Computed values

* fragmentation of an isolated Mo(CO)(N2) molecule into Mo(CO)⁻ and N2 upon electron attachment: CCSD(T)//ωB97X-D3(BJ) (remark: not checked against measurements; a ground state's spin is unsure) thermochemical threshold at 0 K -0.32 eV
* the gas-phase dissociative ionization e⁻ + Fe(CO)3(NMe3) → Fe(CO)2(NMe3)⁺ + CO + 2 e⁻: B2GP-PLYP-D3(BJ)//ωB97X-D3(BJ) (remark: not checked against measurements; spin-contaminated; a ground state's spin is unsure) thermochemical threshold at 0 K 7.27 eV
* gas-phase dissociative ionization e⁻ + tBuSH → tBu⁺ + SH + 2 e⁻, parent molecule: tert-butanethiol: ωB97M-V//ωB97X-D3(BJ) (remark: not checked against measurements) thermochemical threshold at 0 K 9.66 eV
* gas-phase dissociative ionization e⁻ + HfCp(OMe)3 → HfCp(OMe)2 + OCH3⁺ (rearranged) + 2 e⁻: PBE0-D3(BJ)//ωB97X-D3(BJ) (remark: not checked against measurements) thermochemical threshold at 0 K 12.01 eV
* gas-phase dissociative ionization e⁻ + Hf(iPr)(OMe)3 → Hf(OMe)3⁺ + iPr + 2 e⁻: PBE0-D3(BJ)//ωB97X-D3(BJ) (remark: not checked against measurements) thermochemical threshold at 0 K 8.79 eV
* the gas-phase dissociative electron attachment e⁻ + NiH2 → NiH + H⁻: CCSD(T)//ωB97X-D3(BJ) (remark: not checked against measurements; a ground state's spin is unsure) thermochemical threshold at 0 K 1.20 eV
* Sc(SH)(g) + e⁻ → Sc(g) + SH⁻(g): ωB97M-V//ωB97X-D3(BJ) (remark: not checked against measurements; a ground state's spin is unsure; spin-contaminated) thermochemical threshold at 0 K 0.93 eV
* the gas-phase dissociative electron attachment e⁻ + CHFBr2 → CFBr2 + H⁻: B2GP-PLYP-D3(BJ)//ωB97X-D3(BJ) (remark: not checked against measurements) thermochemical threshold at 0 K 3.51 eV